DFT results

| Compound | Symmetry | Method | Result |
|---|---|---|---|
| PdNb2Zr2 | I4/mmm | r2SCAN meta-GGA | average DOS within approximately ±0.2 eV of the Fermi level 0.901 states/eV per atom |
| IrSn3Pb | Aem2 | r2SCAN meta-GGA | R(589 nm) 61.49 %; n at 589 nm 3.199; imaginary part of the refractive index at 589 nm 3.949; n at 193 nm 0.835; imaginary part of the refractive index at 193 nm 2.321 |
| Zr2Hf3C3N2 | P1 | HSE12s | average DOS within approximately ±0.4 eV of the Fermi level 0.183 states/eV per atom |
| Pd7NiPt2La2 | C2/m | MACE-MPA-0 (machine-learned potential) | heat of formation -0.61 eV/atom |